First-principles data

DD-PBE0 on HSE06 geometries gives Ta on Hf's site next to interstitial H in monoclinic HfO2 (P21/c) (charge +1, spin 1/2, about C1 symmetry, nucleus: Ta with 7 O at 2.06 to 2.19 Å and 1 H at 2.35 Å, part of the defect and with the most spin) (remark: transition-metal guests' couplings missed their lab check; this charge is never the stable one; much of the isotropic part may be the PAW potential's error; the PAW potential made test molecules' isotropic parts too large; the orbital term is left out, and may be large; the isotropic part lacks core polarization) an isotropic hyperfine coupling constant of ¹⁸¹Ta of -546 MHz.
PBEsol on HSE06 geometries predicts that interstitial Ta in alpha-Al2O3 (R-3c) (charge +1, spin 1, about S6 symmetry, nucleus: Ta with 6 O at 2.15 Å and 2 Al at 2.30 Å, part of the defect and with the most spin) (remark: transition-metal guests' couplings missed their lab check; much of the isotropic part may be the PAW potential's error; the PAW potential made test molecules' isotropic parts too large; the orbital term is left out, and may be large; the isotropic part lacks core polarization) has an isotropic hyperfine coupling constant of ¹⁸¹Ta of -360 MHz.
HSE predicts that the Sr-Ta pair (SrHf–TaHf) in ordered Hf0.5Zr0.5O2 (No. 7) (polar orthorhombic phase, Hf and Zr in alternate (001) planes, charge -2, spin 1/2, about C1 symmetry, nucleus: Ta with 7 O at 2.02 to 2.33 Å, part of the defect and with the most spin) (remark: transition-metal guests' couplings missed their lab check; much of the isotropic part may be the PAW potential's error; the PAW potential made test molecules' isotropic parts too large; the orbital term is left out, and may be large; the isotropic part lacks core polarization; in a test radical the isotropic part was over 25% off the all-electron value) has an isotropic hyperfine coupling constant of ¹⁸¹Ta of -461 MHz.